DFT results

Crystal  Symmetry  System  Method  Remark  Result
gas-phase dissociative ionization e⁻ + CrO2Et2 → CrO2Et + C2H5⁺ + 2 e⁻  -  -  ωB97M-V//ωB97X-D3(BJ)  not checked against measurements; unsure, as CCSD(T) disagrees; the double hybrid and the other functionals disagree  thermochemical reaction threshold ΔE(0 K) 9.75 eV
an O vacancy near the interface of amorphous SiO2 on β-Ga2O3(-201)  -  3.7 Å into the β-Ga2O3 from interface 1, at a site bonded to 3 Ga  TASK  one site in one model; shallow levels aren't counted; a nearby site is lower; a lower state of another sort isn't counted  favored defect charge state with the Fermi level at E_V of β-Ga2O3 2 e; stable charge with the Fermi level at the CBM of β-Ga2O3 0.00 e
F on N's site with added H near the interface of Si3N4 on the polar faces of GaN  -  1.2 Å into the GaN from interface 1, the Ga face, (0001), of GaN against Si3N4  HSE  one site in one model; its depth differs with its charge; this method missed its lab check  defect transition level (+3/+1) above E_V of GaN 2.10 eV
C_Si substitutional defect at the coincidence-site interface of tetragonal-phase MoSi2(110) and Ta-terminated WC-structured TaN(0001)  -  1 solute per 0.71 nm², 4:9 surface unit cell match, twist angle 0.1°, TaN strain 2.8% and 2.5%  r²SCAN  not checked against measurements; an idealized interface, with no sites tried inside the TaN; the solute relaxes over 1 Å off that site  min E_seg vs. substitutional solute in bulk MoSi2 (E_seg < 0: segregation favored) -2.64 eV
the gas-phase protolysis Ta(OH)2Cl3 + H2O → Ta(OH)3Cl2 + HCl  -  -  PBE0-D3(BJ)//ωB97X-D3(BJ)  the same calculation in ωB97M-V missed its lab check on transition metals' reaction enthalpies  ΔH_r(T = 298 K) 4.3 kJ mol⁻¹
vitreous TiO2  -  one N2 molecule, most stable site in a single supercell, center 2.21 Å from the nearest unperturbed host atom, shortest guest–host distance d(N–O) = 2.34 Å  r²SCAN+rVV10  not checked against measurements; a learned potential made the glass  gas insertion energy E_ins (w.r.t. the free gas, negative for binding) 1.07 eV; zero-point energy correction to the solution energy 0.07 eV
LaCl3(10-10)  -  reaction La* + PF3(g) → La(PF3)* at a top La atom (originally bonded to 8 Cl), 1.96 nm² cell  RPBE//r²SCAN+rVV10  not checked against measurements  reaction energy of ligand uptake 0.08 eV
adsorbed Al(CH3)I2 → adsorbed Al(CH3)I + adsorbed I on η2-CuAl(001) with Al/Cu termination, lattice axes labelled so that b < c < a  -  -  harmonic transition-state theory on optB88-vdW//rev-vdW-DF2  the same calculation in rev-vdW-DF2 missed its lab check on barriers; the saddle has no imaginary mode on a rigid slab  base-10 logarithm of the forward reaction rate constant in s⁻¹ at 200 °C 9.3; base-10 logarithm of the forward reaction rate constant in s⁻¹ at 300 °C 9.9; base-10 logarithm of the forward reaction rate constant in s⁻¹ at 400 °C 10.4; log10(k_rev/s⁻¹) at 300 °C, per site at unit coverages 10.1; base-10 logarithm of the reactive sticking coefficient at 300 °C 0.0
BN  F-43m  H_i-Va_B pair, charge +1, spin 3/2, about C3v symmetry, nucleus: N with 4 B at 1.57 Å, 2.41 Å from the atom with the most spin, mean of 3 alike  PBEsol on HSE06 geometries  a state with opposed spins is lower; not HSE06's ground state; not a gapped ground state in this method  isotropic ¹⁴N hfcc 1.90 MHz; ¹⁴N anisotropic hyperfine constant b (A∥ = a + 2b) 1.09 MHz; ¹⁴N quadrupole coupling constant e²qQ/h 0.24 MHz; spin-up minus spin-down electron count in the atom's Voronoi cell 0.057 electrons
otherwise clean Si(001)-2×1 with one C atom occupying the closest equivalent top site that is not bonded to the site  -  reaction SiH2Cl* → SiHCl* + H* (decomposition of an adsorbed fragment; the group's H moves to a surface Si atom that is three or more bonds from its site, and its Si atom bonds to a surface C atom that is two bonds from its site) at the two atoms of one dimer (Si-SiH2Cl and Si-Cl), 2.36 nm² supercell  HSE06-D3(BJ)//r²SCAN+rVV10  not checked against measurements; its electronic state is in doubt; the reference surface relaxed to a lower form  E_rxn -0.45 eV
tetragonal O3SrTi  I4/mcm  Au_Ti center, total magnetic moment 1 μB for q = 0 and 0 μB for q = -1  HSE  one charge is never the lowest (negative U); depends on the cell's size; may include a distortion of the host itself; such energies were too low in their lab check  E_em for electron capture at q = 0 (vertical, if radiative) 0.34 eV; vertical photoionisation energy for electron release from charge state -1 2.76 eV; vertical emission energy for radiative hole capture at charge state -1 0.59 eV; vertical photoionisation energy for hole release from charge state 0 3.01 eV
antiparallel bilayer of boron phosphide in Ab Cb stacking  -  stacking listed bottom to top, anions in uppercase  r²SCAN+rVV10  not checked against measurements  theoretical band gap 0.64 eV
(010) surface of fluorinated β-Ga2O3, 11.6 F atoms/nm²  -  ligand transfer F* + HBr → Br* + HF, which hands Br to a top Ga atom (originally bonded to 3 F and 2 O), 1.37 nm² supercell  RPBE//r²SCAN+rVV10  r2SCAN+rVV10 missed its lab check on barriers; the barrier may be largely the molecule's release from another site; the surface is metastable, as it has a lower form  E_a (relative to an intermediate) 0.14 eV
amorphous In-Ga oxide (In:Ga = 1:2)  -  O atom (bonded to 1 In and 2 Ga; 3.83 Å from the defect) at interstitial H (charge -1; as H on metal; nearest metals Ga at 1.8 Å, In at 2.0 Å, In at 2.7 Å, Ga at 3.2 Å and In at 3.4 Å)  r²SCAN  not checked against measurements; a learned potential made the glass; usually not the lowest form at this charge; without the cell's charged background, about 0.2 eV higher per unit of positive charge; with the core hole its sign may differ  initial-state oxygen 1s core-electron binding energy minus its mean value in the film without defects -0.38 eV; change in the atom's initial-state O 1s binding energy on introducing the defect -0.04 eV
wurtzite ZnO  P63mc  Ag on Zn's site next to a vacancy of Zn, net spin 0 μB at charge -1 and 1 μB at charge -2  HISS  -  generalised configuration coordinate offset ΔQ between the -1 and -2 charge states 2.15 amu^½ Å; largest atomic displacement between the -1 and -2 charge states 0.26 Å
amorphous gallium-zinc oxide (2:1 Ga:Zn)  -  Ga atom (bonded to 4 O; 3.08 Å from the defect) at an O vacancy holding one H (charge +1; as H on metal; the missing O was bonded to 2 Ga and 1 Zn; nearest metals Ga at 1.7 Å, Zn at 2.0 Å, Ga at 2.5 Å, Zn at 2.9 Å and Ga at 3.1 Å)  r²SCAN  such values missed their lab check; a learned potential made the glass; includes a lasting rearrangement of the glass; the sign means little, as η is near 1  C_Q(⁷¹Ga) 10.1 MHz; EFG asymmetry parameter η 0.99
the reaction CH3CH2I* → C2H5* + I* on Ir(111) precovered with 2.9 PF3 per nm²  -  1.03 nm² cell  rev-vdW-DF2  this method missed its lab check on clean surfaces' barriers; any barrier to entering the layer is left out  apparent activation energy relative to the gas-phase reactant -0.59 eV
β-Si3N4(0001) with NH2 and NH coverages of 6.0 and 6.0 nm⁻²  -  band of the less bonded N-H stretch of hydrogen-bonded NH2 bonded to Hf and Si (one mode per cell) at the reacting site before the step N-HfCl3* + NH3 → N-HfCl2(NH2)* + HCl (earlier: HfCl4 binds at N-H and loses Cl as HCl), 1.5 nm² surface cell  GGA-PBEsol  -  ⟨d⟩ of the stretching bonds 1.029 Å
clean Si(111)-(2×2) adatom reconstruction  -  reaction Sb(CH3)3(g) → Sb(CH3)2* + CH3* (dissociative adsorption; Sb(CH3)2 goes to the Si rest atom and CH3 to the Si adatom) at an adatom and the nearest rest atom (bare Si and bare Si), 1.54 nm² supercell  transition-state theory on rev-vdW-DF2//r²SCAN+rVV10  r2SCAN+rVV10 missed its lab check on barriers; a spin crossing wasn't calculated; the path was followed in a higher electronic state; the surface has already gained unpaired spins  log10 of the rate constant in s⁻¹ from the adsorbed state at 400 °C 7.3; log10 of the rate constant in s⁻¹ from the adsorbed state at 600 °C 8.6; log10 of the rate constant in s⁻¹ from the adsorbed state at 800 °C 9.4; log10 of the rate constant in s⁻¹ from the adsorbed state at 1000 °C 10.0
the reaction Rh(acac)3(g) + 9 N2H4(g) → Rh(s) + 6 CO(g) + 21/2 H2(g) + 9 N2(g) + 9 CH4(g)  -  acac: acetylacetonate  ωB97M-V with measured sublimation enthalpies  this method missed its lab check  reaction enthalpy at 298 K -9.76 eV
amorphous In-Ga-Zn oxide (In:Ga:Zn = 4:1:1)  -  O atom (bonded to 1 In and 2 Ga; 3.31 Å from the defect) at interstitial H (charge +1; as a hydroxyl; nearest metals Zn at 2.3 Å, Ga at 2.5 Å, In at 2.6 Å, In at 3.4 Å and In at 3.4 Å)  LAK on r²SCAN geometries  such values missed their lab check; a learned potential made the glass; includes a lasting rearrangement of the glass  electric quadrupole coupling constant C_Q of the O-17 nucleus 3.94 MHz
OH-terminated amorphous InGaZnO4 (6.9 OH nm⁻²)  -  reaction O-H* + SnCl4 → O-SnCl3* + HCl (first ligand exchange), cell area 1.16 nm²  r²SCAN+rVV10  one patch of a glass that a learned potential made; other bonds change too  theoretical thin-slab band gap including surface states after the reaction and removal of any gaseous product 1.75 eV
2H-WS2 (P63/mmc) substitutionally doped with tin to 7.7×10²⁰ cm⁻³ (4.17% of the tungsten sites)  -  bulk layered material, ordered neutral dopants, lattice constants fixed at pristine r2SCAN+rVV10 values, SOC neglected  LAK on r²SCAN+rVV10 geometries  not checked against measurements; its carriers are neither clearly free nor bound  change in CBM energy due to doping, with the host atom cores as reference 0.032 eV; remaining spectral weight at the bottom of the conduction band 90 %; Sn-projected weight of the conduction-band edge 2.4 %
Nb adatom on bare GaN(10-10)  -  -  GGA-PBEsol  the same calculation in r2SCAN+rVV10 missed its lab check on metal adatoms; the adatom is metastable, as it's lower once it enters or rearranges the surface  adsorption energy referenced to the isolated gas-phase atom (negative if bound) -5.445 eV
bare CoSi2(111), ending in a Si-Co-Si trilayer  -  Ti atom (in Br3Ti; bonded to 3 Br, and to 4 Si and 3 Co of the surface) of reacted TiBr4 (split into Br3Ti (on Co and Si) and Br (on Co and Si)), coverage 0.91 per nm²  PBEsol ΔSCF on r²SCAN+rVV10 geometries  not checked against measurements; other products may be lower; less sure for a transition metal in a compound  Ti 2p3/2 BE shift from Ti with 4 bonded Br neighbors in TiBr4 vapor (WF of the adsorbate-free surface added) -3.92 eV
amorphous gallium-zinc oxide (1:5 Ga:Zn)  -  O atom (of those within 4 Å) whose 1s level changes most at an O vacancy (charge +2)  r²SCAN ΔSCF  not checked against measurements; a learned potential made the glass; without the cell's charged background, about 0.2 eV higher per unit of positive charge; some sites include a lasting rearrangement of the glass  O 1s XPS binding-energy shift from the element's average in the defect-free film (mean over the 7 sites 4-fold coordinated by Zn) 0.50 eV
elementary step AlH(CH3)2* → Al(CH3)2* + H* on the Al termination of RuAl(100) at 22.3 nm⁻² Ru precoverage  -  supercell area of 1.07 nm²  optB88-vdW//rev-vdW-DF2  the same calculation in rev-vdW-DF2 missed its lab check on clean surfaces' barriers; a bond is so stretched that an adsorbate may be little more than its pieces; the program warned about an electronic state; an adsorbed state may be short-lived; it may split as it lands; the layer has a lower arrangement that the search missed; the layer is metastable; the top lies below the separated reactants or products  E_a from the adsorbed reactant -0.01 eV
reaction HfH(cyclo[CCHCHCHCH])Cp(NH)Cl* → Hf(cyclo[CCHCHCHCH])Cp(NH)Cl* + H* on Hf/N-terminated HfN(100)  -  -  harmonic transition-state theory on rev-vdW-DF2  this method missed its lab check on barriers; the saddle has no imaginary mode on a rigid slab  base-10 logarithm of the forward reaction rate constant in s⁻¹ at 200 °C 2.7; base-10 logarithm of the forward reaction rate constant in s⁻¹ at 300 °C 4.4; base-10 logarithm of the forward reaction rate constant in s⁻¹ at 400 °C 5.6; log10(k_rev/s⁻¹) at 300 °C, per site at unit coverages 10.1
a shorted capacitor of wurtzite ZnO (0001) between Ta(110) electrodes  -  8 cation planes thick, bcc Ta strained to fit the film, single domain, planes counted from the interface that the polarization points away from  r²SCAN+rVV10  not checked against measurements; an electrode reconstructed; an interface reacted  local cation–anion polar displacement normal to the interface at cation plane 1 1.82 Å; local cation–anion polar displacement normal to the interface at cation plane 2 0.68 Å; local cation–anion polar displacement normal to the interface at cation plane 3 0.66 Å; local cation–anion polar displacement normal to the interface at cation plane 4 0.65 Å; local cation–anion polar displacement normal to the interface at cation plane 5 0.64 Å; local cation–anion polar displacement normal to the interface at cation plane 6 0.63 Å
reactant complex of the gas-phase protolysis MoH2(EtCp)2 + CH3OH → MoH(CH3O)(EtCp)2 + H2  -  spin multiplicity 1  ωB97X-D3(BJ)  -  interatomic distance for the H-H bond made in the reaction 1.90 Å; H–H Mayer bond order (bond formed in the reaction) 0.03
TiBr4 coadsorbed with a pre-existing N(CH3)2 adlayer (3.7 per nm²) on Si-terminated C54-TiSi2(111)  -  supercell area of 1.36 nm²  optB88-vdW//rev-vdW-DF2  the same calculation in rev-vdW-DF2 missed its lab check on clean surfaces; an adsorbed state may be short-lived; it binds differently on the clean surface  ΔΔE_ads vs. clean surface (positive = weaker binding) 0.07 eV
initially bare VN(100), after replacing 1.5 N per nm² by 3 Cl each  -  reaction N(surface) + 3 HCl(g) → 3 Cl(surface) + NH3(g), 0.67 nm² supercell  RPBE//r²SCAN+rVV10  not checked against measurements; its electronic state is in doubt  average ΔE of reaction over the coverage range from zero to the present coverage -1.70 eV